| crystal | symmetry | theory | remark | result |
|---|---|---|---|---|
| GaMn2Na6O3F7 | P3m1 | r2SCAN+U | - | theoretical band gap 1.85 eV |
| V2Ba3O7 | P2_1/c | r2SCAN meta-GGA | the magnetic order is undecided | magnetization M 0.17 Bohr magnetons per atom |
| WAuSe3 | P2_1/m | r2SCAN+rVV10 | - | density 9.22 g/cm³; E_compound − E_competing phases 38 meV per atom; cohesive energy Ec 4.43 eV/atom; DOS at the Fermi level 0.01 per eV per atom |
| Cs8Ga7TcO16(OH)4 | P1 | HSE06 hybrid DFT | - | theoretical Eg^dir 2.99 eV; theoretical band gap including spin-orbit coupling 2.93 eV |
| (10-13)-oriented Mg2SiO5H2 surface | P31m | r2SCAN+rVV10 | may be polar | surface energy σ 1.79 J m-2 |
| TaSnCu2Te5 | P-4 | r2SCAN+rVV10 | - | density 6.70 g/cm³; E_compound − E_competing phases 71 meV per atom; cohesive energy Ec 3.84 eV/atom; DOS at the Fermi level 0.42 per eV per atom |
| ZnCo4Nb2Ti | P4/mmm | GGA-PBEsol | - | formation energy from the elements -0.19 eV/atom |
| Ag2LiCl3 | P-3m1 | HSE06 hybrid DFT | - | theoretical Eg^dir 3.47 eV |
| Mn2GeO4 | Pnma | r2SCAN meta-GGA | - | maximal altermagnetic spin-splitting energy 0.13 eV; mean altermagnetic band splitting 0.016 eV; energy by which the lowest altermagnetic ordering is favored over its best non-AM competitor 2.2 meV per magnetic atom |
| SnBa2O3 | Pnma | r2SCAN meta-GGA | - | atomic volume 21.1 Å³ per atom |
| LiScGaZr2N5 | P3m1 | r2SCAN meta-GGA | - | theoretical band gap 1.33 eV |
| FeBSe3 | C2/m | r2SCAN+rVV10 | - | largest site-resolved magnetic moment 2.11 μB; saturation magnetisation μ_0M_s 0.00 T; E(lowest non-FM order) − E(FM) -37 meV per magnetic atom |